According to G0W0 from r²SCAN, Be$_{2}$CdS$_{3}$ (Fdd2, No. 43) (gap: G0W0) has a calculated minimum direct G0W0 band gap without excitonic effects of 4.57 eV.
At the G0W0 from r²SCAN level, scheelite-type MoCaO$_{4}$ (gap: G0W0) shows a calculated minimum direct G0W0 band gap without excitonic effects of 5.67 eV.
According to G0W0 from r²SCAN, wolframite TaInO$_{4}$ (P2/c, No. 13) (gap: G0W0) has a calculated minimum direct G0W0 band gap without excitonic effects of 5.90 eV.
At the G0W0 from r²SCAN level, CaLi$_{2}$SiO$_{4}$ (I-42m, No. 121) (gap: G0W0) shows a calculated minimum direct G0W0 band gap without excitonic effects of 9.10 eV.